Computed values

LAK on r²SCAN geometries predicts that an O atom (neighbours Zn at 2.04 Å (which has 4 O), Zn at 2.07 Å (5 O), In at 2.13 Å (5 O), In at 2.13 Å (6 O); 2.55 Å from the defect) at interstitial H (charge 0; as H on metal; nearest metals Zn at 1.7 Å, In at 2.4 Å, Ga at 2.5 Å, Ga at 2.6 Å and In at 3.0 Å) in a-InGaZnO4 (cooling rate 3 K/ps) (remark: a learned potential made the glass; this form is never the stable one in HSE06) has a ¹⁷O Fermi contact term of -17.9 MHz, a ¹⁷O hyperfine coupling Axx (smallest-magnitude principal value) of -9.1 MHz, a principal value of A(¹⁷O) with the second-largest magnitude of -9.3 MHz and a ¹⁷O hyperfine coupling Azz (largest-magnitude principal value) of -35.4 MHz.